Compound & Space group & System & Theory & Remark & Result & observed \\
\hline
A-type Lu2O3 & P-3m1 & - & r²SCAN & - & hole mass (harmonic mean over directions) 0.938 m_e; highest zone-centre vibration of the computed cell 627.3 cm⁻¹ & - \\
tetragonal LaYScAlO$_{6}$ & I-4 & - & PBEsol & - & volume 11.5 Å³/atom & - \\
monoclinic WMo$_{2}$SnTe$_{8}$ & Pm & free-standing 2D crystal, 2-layer & PBE+D3(BJ) & - & calculated band gap 0.00 eV & - \\
cubic Au$_{3}$Cd & Pm-3m & - & MS2 & - & density of states within about 0.2 eV of the Fermi level 0.316 states/eV per atom & - \\
tetragonal CdAl$_{2}$S$_{4}$ (cadmium thioaluminate) & I4$_{1}$/amd & substitutional Si impurity at the Al site, 1 of 8 replaced & PBEsol & - & lattice constant a 7.254 Å; lattice constant c 10.24 Å; mean distance from the doped site to its 6 nearest neighbours 2.431 Å; change in volume per atom -0.028 % & - \\
trigonal CrGeTe$_{2}$ (10-10) & P-3m1 & t$_{film}$ = 3.6 Å & PBE & - & magnetic moment 1.00 μB/atom & - \\
rhombohedral RuFeBr$_{6}$ & R3 & - & rev-vdW-DF2 & doubtful & lattice constant a 6.359 Å; lattice constant c 17.71 Å; density 5.110 g/cm³; mean distance to the nearest neighbour 2.502 Å; mean spacing of the layers 5.905 Å & - \\
AuGe2 & Fm-3m & (311) surface, 5.6 Å film & PBEsol & - & density of states within about 0.2 eV of the Fermi level 0.389 states/eV per atom & - \\
CaCu5-type LaCu5 & P6/mmm & Au substituting for Cu (8-fold site), 6.67% Au & PBEsol & - & density of states within about 0.4 eV of the Fermi level 0.603 states/eV per atom & - \\
hexagonal ordered InSe$_{0.5}$S$_{0.5}$ & P6$_{3}$mc & free-standing 2D crystal, 2-layer & HSE06@PBE & doubtful & ionization potential 6.10 eV & - \\
trigonal Li$_{2}$FCl (11-20) & P3m1 & t$_{film}$ = 7.1 Å & RPBE & - & ionization potential 7.21 eV & - \\
ZnAsS & Pnma & (010) surface, 5.5 Å film & r²SCAN & - & work function 5.01 eV & - \\
HfNb2VC4 & R3m & (11-20) surface, 6.3 Å film & PBEsol & doubtful: it includes the strain energy of another functional's geometry & surface energy 3.45 J/m2 & - \\
tetragonal Mg$_{4}$P$_{2}$Se & P4/mmm & neutral antisite P on the Se sublattice, 28 atoms per supercell & PBE & - & density of states within about 0.4 eV of the Fermi level 0.486 states/eV per atom & - \\
rhombohedral ordered ScIn$_{0.5}$Ga$_{0.5}$O$_{3}$ & R3 & - & PBEsol & - & volume 11.4 Å³/atom & - \\
Heusler MnRh$_{2}$Sn (110) & - & t$_{film}$ = 6.6 Å & PBEsol & - & magnetic moment 1.10 μB/atom & - \\
YCo2Ge2 & I4/mmm & - & PBEsol & - & density of states within about 0.2 eV of the Fermi level 0.629 states/eV per atom & - \\
trigonal Ga$_{4}$Al$_{2}$As$_{5}$Sb & P3m1 & neutral antisite As on the Ga sublattice (site 4 of 4), 36-atom supercell, referenced to the pure elements & LDA & doubtful: it includes the strain energy of another functional's geometry & formation energy 1.66 eV & - \\
CdO & Fm-3m & F substituting for O, 1 in 16 & vdW-DF-C09 & - & density of states within about 0.4 eV of the Fermi level 0.037 states/eV per atom & - \\
orthorhombic SnO (tin monoxide) & Pmn2$_{1}$ & free-standing 2D crystal, 2-layer & PBE0@PBE & - & ionization potential 6.13 eV & SnO (P4/nmm): ionisation energy = 4.65 eV (film, p-type, measured in air, photoelectron spectroscopy in air) \\
rhombohedral Ba$_{2}$N (dibarium nitride) & R-3m & (11-20) facet, t$_{film}$ = 11.8 Å & r²SCAN & - & surface energy 0.27 J/m2 & - \\
1T-titanium disulfide & - & substitutional N impurity at the S site, 1-in-18 doping, with +1.5% equibiaxial strain parallel to (0001) & vdW-DF2 & doubtful: it includes the strain energy of another functional's geometry & substitution energy 0.66 eV & - \\
cubic ordered Si$_{0.5}$Sn$_{0.375}$Ge$_{0.125}$ & P-43m & - & r²SCAN & - & volume 25.7 Å³/atom & - \\
Al4In2Te3Se3 & - & sheet & r²SCAN+D4 & doubtful: it includes the strain energy of another functional's geometry & energy of mixing from In2TeSe and Al2TeSe as such sheets 1.353 meV/atom & - \\